tetragonal sodium tetraselenophosphate [P-42$_1$c] by revPBE -> mean electron effective mass 0.62 m_e
alpha-molybdenum(IV) telluride by rev-vdW-DF2 -> mean electron effective mass 0.51 m_e